Computed values

orthorhombic YAgSe2 (Pnma), As_Se / r²SCAN+rVV10 / width of the acceptor-related luminescence band at room temperature: 0.31 eV / defect Huang-Rhys factor S: 14.3
tetragonal AgBiW2O8 (I-4), Nb_W / DFT-r2SCAN / width of the acceptor-related luminescence band at room temperature: 0.55 eV / defect Huang-Rhys factor S: 14.5
rhombohedral Mg2RhTaO6 (R3), Li_Mg / DFT-r2SCAN / width of the acceptor-related luminescence band at room temperature: 0.61 eV / defect Huang-Rhys factor S: 13.3
orthorhombic CuBeBr3 (P2221), Se_Br / r²SCAN+rVV10 / width of the acceptor-related luminescence band at room temperature: 0.22 eV
BiAuW2O8 (C2/c), Nb on W's site / DFT-r2SCAN / width of the acceptor-related luminescence band at room temperature: 0.58 eV
orthorhombic InRhV2O8 (Pmma), N_O / DFT-r2SCAN / width of the acceptor-related luminescence band at room temperature: 0.41 eV / defect Huang-Rhys factor S: 5.1
AlSi38BC38N2 (Pm), Sc on Si's site / DFT-r2SCAN / width of the acceptor-related luminescence band at room temperature: 0.38 eV / defect Huang-Rhys factor S: 3.3
rhombohedral NaSr4N2I3 (R-3m), Te_I / r²SCAN+rVV10 / width of the acceptor-related luminescence band at room temperature: 0.33 eV / defect Huang-Rhys factor S: 12.4